* 4H-SiC (P63mc), La on Si's site, 4H polytype, quasi-cubic (k) Si site, charge -1: r2SCAN + T-matrix (remark: not checked against measurements; the defect's scattering is probably a little low; a charged defect's resonance can depend on the cell's size) lowest resonance frequency in phonon scattering from the phase shifts, including broad resonances 2.9 THz